Calculated properties

compound & symmetry & theory & result \\
\hline
Pb3ZnS2Te2 & P3m1 & PBE0 & computed smallest direct gap 2.367 eV \\
VMn3Pd12 & P4/mmm & SevenNet-0 (machine-learned potential) & lowest optical phonon at the zone centre (negative if imaginary) 46.67 cm⁻¹ \\